First-principles data

Crystal & Symmetry & System & Theory & Remark & Result \\
\hline
InGaZnO4 (amorphous) & - & O atom (neighbours Ga at 1.84 Å (which has 4 O), Zn at 1.86 Å (4 O), In at 2.21 Å (6 O); 2.34 Å from the defect) at an O vacancy holding one H (charge +1; as H on metal; the missing O was bonded to 1 In and 2 Ga; nearest metals Ga at 1.9 Å, Ga at 2.1 Å, In at 2.3 Å, Zn at 2.8 Å and Zn at 3.1 Å) & r²SCAN ΔSCF & not checked against measurements; a learned potential made the glass; includes a lasting rearrangement of the glass; without the cell's charged background, about 0.2 eV higher per unit of positive charge & core-level O 1s binding-energy shift (relative to its element's mean in the defect-free film) -0.04 eV \\
m-HfO2(001) on a-SiO2 & - & O atom (bonded to 1 Si at 1.69 Å and 2 Hf at 2.06 to 2.15 Å; 1.9 Å from the defect's centre; 0.2 Å into the monoclinic HfO2 from the interface) at an O vacancy (charge 0; 0.2 Å into the monoclinic HfO2 from the interface) in a stack & r²SCAN ΔSCF on HSE06 geometries & atoms' shifts narrowly missed their lab check; one small model of the interface & core-level O 1s binding-energy shift (relative to the mean line inside the monoclinic HfO2 without the defect) 0.49 eV \\
HfO2/SiO2 on Si(110) & - & O atom (bonded to 1 Si at 1.60 Å and 1 Hf at 1.94 Å with an angle of 142°; 3.3 Å from the defect's centre; 1.3 Å into the amorphous SiO2 from the SiO2/HfO2 interface nearest the channel's lower face) at interstitial H (charge -1; 2.3 Å into the amorphous SiO2 from the SiO2/HfO2 interface nearest the channel's lower face) in a stack & PBEsol ΔSCF on HSE06 geometries & atoms' shifts narrowly missed their lab check; one small model of the interface; a bond of the stack has broken & core-level O 1s binding-energy shift (relative to the mean line inside the amorphous SiO2 on the channel's upper face without the defect) -1.14 eV; initial-state part of the O 1s shift (relative to the mean line inside the amorphous SiO2 on the channel's upper face without the defect) -0.78 eV; final-state (screening) part of the O 1s shift (relative to the mean line inside the amorphous SiO2 on the channel's upper face without the defect) -0.36 eV \\
Ru(0001), with a quarter layer of O in hcp hollows (2×2) & - & O atom (bonded to H and C; donating an H bond to O) of intact adsorbed tBuCOOH, coverage 0.99 per nm² & RPBE ΔSCF on r²SCAN+rVV10 geometries & not checked against measurements & core-level O 1s binding-energy shift (relative to O bonded to H and C in gaseous tBuCOOH, after adding the adsorbate-free surface's work function) -1.50 eV \\
alpha-Al2O3 & - & H–C defect pair (H_i–C_O), charge +3, atom: O with 1 C at 1.47 Å and 3 Al at 1.85 to 2.23 Å, 1.5 Å from the defect & HSE06 ΔSCF on r²SCAN geometries & such values missed their lab check & core-level O 1s binding-energy shift (relative to the perfect crystal) 3.19 eV \\
TiN(111)/orthorhombic Hf0.5Zr0.5O2/TiN(111) stack with 5.6 additional O atoms per nm² & - & O atom (bonded to 1 Hf at 2.03 Å and 3 Ti at 2.12 to 2.15 Å; 3.1 Å from the defect's centre; 1.2 Å outside the electrode's outer plane that the polarization points towards) at Al on Hf's site (3.1 Å into the orthorhombic Hf0.5Zr0.5O2 from the electrode's outer plane that the polarization points towards) in a stack & r²SCAN ΔSCF & atoms' shifts narrowly missed their lab check; one small model of the interface; the oxide has a head-to-head domain wall & core-level O 1s binding-energy shift (relative to the same atom without the defect) -0.51 eV \\
In-Ga-O in the amorphous phase (In:Ga at. ratio 3:1) & - & O atom (neighbours Ga at 1.82 Å (which has 4 O), In at 2.05 Å (5 O), In at 2.22 Å (7 O); 2.52 Å from the defect) at an O vacancy holding two H (charge 0; as two H on metals; the missing O was bonded to 1 In and 2 Ga; nearest metals Ga at 1.8 Å, In at 2.2 Å, Ga at 2.5 Å, Ga at 2.9 Å and Ga at 3.5 Å) & r²SCAN ΔSCF & not checked against measurements; a learned potential made the glass & core-level O 1s binding-energy shift (relative to its element's mean in the defect-free film) -0.20 eV \\
amorphous In-Ga-Zn oxide (In:Ga:Zn = 4:2:3) & - & O atom (neighbours In at 2.05 Å (which has 5 O), In at 2.10 Å (5 O), In at 2.11 Å (6 O)), defect-free, quenched sample 2 & LAK ΔSCF on r²SCAN geometries & not checked against measurements; a learned potential made the glass & core-level O 1s binding-energy shift (relative to its element's mean in the defect-free film) -0.36 eV \\
Si4O5N2/Si(001) & - & O atom (bonded to 2 Si at 1.59 to 1.63 Å with an angle of 154°; 2.6 Å from the defect's centre; 0.4 Å into the amorphous Si4O5N2 from the interface) at interstitial H (charge +1; 1.0 Å into the Si from the interface) in a stack & r²SCAN ΔSCF on HSE06 geometries & atoms' shifts narrowly missed their lab check; one small model of the interface & core-level O 1s binding-energy shift (relative to the same atom without the defect) 0.89 eV \\
orthorhombic Hf0.5Zr0.5O2 capacitor with W(001) electrodes and 6.0 excess oxygen atoms per nm² & - & O atom (bonded to 2 W at 2.03 to 2.17 Å and 2 Zr at 2.13 to 2.20 Å; 2.4 Å from the defect's centre; 1.5 Å outside the electrode's outer plane that the polarization points towards) at interstitial H (0.4 Å outside the electrode's outer plane that the polarization points towards) in a stack & PBEsol ΔSCF on r²SCAN geometries & atoms' shifts narrowly missed their lab check; one small model of the interface; the stack has a lower, rebuilt form; the shift's zero is unsure by a few tenths of an eV & core-level O 1s binding-energy shift (relative to the mean line 3 to 5.5 Å from the metal in the orthorhombic Hf0.5Zr0.5O2 without the defect) 0.25 eV; initial-state part of the O 1s shift (relative to the mean line 3 to 5.5 Å from the metal in the orthorhombic Hf0.5Zr0.5O2 without the defect) 0.77 eV; final-state (screening) part of the O 1s shift (relative to the mean line 3 to 5.5 Å from the metal in the orthorhombic Hf0.5Zr0.5O2 without the defect) -0.52 eV \\
monoclinic HfO2 & No. 14 & F interstitial defect (F_i), charge -1, atom: O with 3 Hf at 2.06 to 2.11 Å, 1 F at 2.25 Å and 2 O at 2.47 to 2.64 Å, 2.2 Å from the defect & PBEsol ΔSCF on r²SCAN geometries & such values missed their lab check & core-level O 1s binding-energy shift (relative to the same site in the perfect crystal) -0.56 eV; core-level O 1s binding-energy shift (relative to the mean over O's sites in the perfect crystal) -0.80 eV \\
Ga-Zn-O in the amorphous phase (Ga:Zn at. ratio 2:1) & - & O atom (neighbours Ga at 1.81 Å (which has 4 O), Ga at 1.85 Å (4 O), Ga at 2.17 Å (4 O); 2.59 Å from the defect) at an O vacancy holding one H (charge -1; as H on metal; the missing O was bonded to 3 Ga; nearest metals Ga at 1.4 Å, Ga at 1.6 Å, Ga at 2.2 Å, Ga at 3.4 Å and Zn at 3.4 Å) & r²SCAN ΔSCF & not checked against measurements; a learned potential made the glass; metals trap two of the electrons, and in HSE06 such forms are almost never as stable as charge +1; without the cell's charged background, about 0.2 eV higher per unit of positive charge & core-level O 1s binding-energy shift (relative to its element's mean in the defect-free film) -0.20 eV \\
amorphous In-Ga-Zn oxide (In:Ga:Zn = 2:1:1) & - & O atom (of a hydroxyl; neighbours Ga at 1.92 Å (which has 5 O), Zn at 2.03 Å (5 O), In at 2.35 Å (4 O); H at 0.975 Å; 0.98 Å from the defect) at interstitial H (charge -1; as a hydroxyl; nearest metals Ga at 2.4 Å, Zn at 2.6 Å, Ga at 2.6 Å, Ga at 2.6 Å and In at 2.9 Å) & r²SCAN ΔSCF & a learned potential made the glass; the structure isn't a minimum in HSE06; metals trap two of the electrons, and in HSE06 such forms are almost never as stable as charge +1; includes a lasting rearrangement of the glass; without the cell's charged background, about 0.2 eV higher per unit of positive charge & core-level O 1s binding-energy shift (relative to its element's mean in the defect-free film) 2.46 eV \\
amorphous In-Ga-Zn oxide (In:Ga:Zn = 2:2:1) & - & O atom (neighbours Ga at 1.88 Å (which has 5 O), In at 2.09 Å (5 O), In at 2.23 Å (6 O)), defect-free, quenched sample 1 & LAK ΔSCF on r²SCAN geometries & not checked against measurements; a learned potential made the glass & core-level O 1s binding-energy shift (relative to its element's mean in the defect-free film) -0.44 eV \\
(111)-oriented CoSi2 with a bare surface ending in the atomic planes Si, Co, Si & - & O atom (in C4CoO4; bonded to C; O-C 1.15 Å; one of 6 alike) of reacted Co2(CO)8 (split into 2 × C4CoO4 (on Co and Si)), coverage 0.91 per nm² & PBEsol ΔSCF on r²SCAN+rVV10 geometries & not checked against measurements; other products may be lower & core-level O 1s binding-energy shift (relative to O bonded to C in gaseous Co2(CO)8, the mean over its unlike such atoms, after adding the adsorbate-free surface's work function) -1.96 eV \\
clean RuAl(110) surface & - & O atom (bonded to Mo, and to Al and Ru of the surface) of intact adsorbed MoO2Cl2, coverage 1.00 per nm² & r²SCAN ΔSCF on r²SCAN+rVV10 geometries & not checked against measurements; partly dissociated, with a bond stretched by over 18%; at best metastable, as a reacted form is lower & core-level O 1s binding-energy shift (relative to O bonded to Mo in gaseous MoO2Cl2, after adding the adsorbate-free surface's work function) -3.52 eV; initial-state part of the O 1s shift (relative to O bonded to Mo in gaseous MoO2Cl2, after adding the adsorbate-free surface's work function) -0.74 eV; final-state (screening) part of the O 1s shift (relative to O bonded to Mo in gaseous MoO2Cl2, after adding the adsorbate-free surface's work function) -2.78 eV \\
non-crystalline Al2O3 layer over a non-crystalline InGaZnO4 underlayer & - & O atom (bonded to 2 Al at 1.70 to 1.75 Å and 1 In at 2.15 Å; 0.5 Å into the amorphous InGaZnO4 from the interface) in a stack & r²SCAN ΔSCF on HSE06 geometries & atoms' shifts narrowly missed their lab check; one small model of the interface & core-level O 1s binding-energy shift (relative to the mean line inside the amorphous InGaZnO4) -0.10 eV \\
In-Zn-O in the amorphous phase (In:Zn at. ratio 1:1) & - & O atom (neighbours Zn at 2.04 Å (which has 4 O), Zn at 2.07 Å (4 O), In at 2.15 Å (5 O), In at 2.21 Å (6 O); 2.74 Å from the defect) at an O vacancy (charge 0; the missing O was bonded to 2 In and 2 Zn; nearest metals Zn at 1.6 Å, In at 2.0 Å, Zn at 2.1 Å, In at 2.3 Å and Zn at 3.4 Å) & LAK ΔSCF on r²SCAN geometries & not checked against measurements; a learned potential made the glass; it may ionize in a larger cell & core-level O 1s binding-energy shift (relative to its element's mean in the defect-free film) -0.18 eV \\
α-cristobalite SiO2(101) slab with single (Q3) silanols at a coverage of 4.9 nm⁻² & - & O atom (in C7H12HfNO2; bonded to H, O and Hf; donating an H bond to O) of the adsorbed product of the step O-Hf(C5H5)(NMe2)2* + H2O2 → O-Hf(C5H5)(NMe2)(OOH)* + HNMe2 (earlier: HfCp(NMe2)3 binds at O-H and loses NMe2 as HNMe2), coverage 0.61 per nm² & HSE06 ΔSCF on r²SCAN+rVV10 geometries & not checked against measurements; the product may have lower forms; less sure, as electrons probably drifted into a level that the hole pulls down & core-level O 1s binding-energy shift (relative to O bonded to H and O in gaseous H2O2) -1.94 eV \\
wurtzite ZnO & No. 186 & Sn–S defect pair (SnZn–SO), charge +2, atom: O with 1 Sn at 2.01 Å and 3 Zn at 2.03 to 2.07 Å, 2.0 Å from the defect & r²SCAN ΔSCF & such values missed their lab check & core-level O 1s binding-energy shift (relative to the perfect crystal) 1.32 eV; initial-state part of the O 1s shift (relative to the perfect crystal) 1.41 eV; final-state (screening) part of the O 1s shift (relative to the perfect crystal) -0.09 eV \\
non-crystalline In–Ga–Zn oxide with [In]:[Ga]:[Zn] = 1:1:2 & - & O atom (neighbours Ga at 1.88 Å (which has 4 O), Zn at 2.06 Å (4 O), In at 2.15 Å (6 O), In at 2.44 Å (6 O)), defect-free, quenched sample 5 & HSE06 ΔSCF on r²SCAN geometries & not checked against measurements; a learned potential made the glass & core-level O 1s binding-energy shift (relative to its element's mean in the defect-free film) 0.12 eV \\
Ga-Zn-O in the amorphous phase (Ga:Zn at. ratio 1:2) & - & O atom (of a hydroxyl; neighbours Zn at 1.93 Å (which has 4 O), Zn at 2.01 Å (4 O); H at 0.970 Å; 0.97 Å from the defect) at interstitial H (charge +1; as a hydroxyl; nearest metals Zn at 2.5 Å, Zn at 2.7 Å, Zn at 2.8 Å, Ga at 2.8 Å and Ga at 3.1 Å) & HSE06 ΔSCF on r²SCAN geometries & a learned potential made the glass; includes a lasting rearrangement of the glass; without the cell's charged background, about 0.2 eV higher per unit of positive charge & core-level O 1s binding-energy shift (relative to its element's mean in the defect-free film) 0.56 eV \\
amorphous In-Ga-Zn oxide (In:Ga:Zn = 1:2:1) & - & O atom (neighbours Ga at 1.87 Å (which has 5 O), Zn at 1.92 Å (4 O), In at 2.04 Å (5 O); 2.71 Å from the defect) at an O vacancy (charge 0; the missing O was bonded to 1 In and 2 Ga; nearest metals In at 1.6 Å, Ga at 1.7 Å, Ga at 2.1 Å, Ga at 3.5 Å and Ga at 3.7 Å) & r²SCAN ΔSCF & not checked against measurements; a learned potential made the glass & core-level O 1s binding-energy shift (relative to its element's mean in the defect-free film) -0.64 eV \\
amorphous HfO2 between TiN(001) electrodes with 5.2 more O per nm² & - & O atom (bonded to 1 Al at 1.76 Å and 2 Hf at 2.03 to 2.08 Å; bonded to the added Al; 4.0 Å into the amorphous HfO2 from the electrode's outer plane) at Al on Hf's site (3.1 Å into the amorphous HfO2 from the electrode's outer plane) in a stack & r²SCAN ΔSCF & atoms' shifts narrowly missed their lab check; one small model of the interface; the stack has a lower, rebuilt form; includes a wider rearrangement of the stack & core-level O 1s binding-energy shift (relative to the same atom without the defect) 0.05 eV \\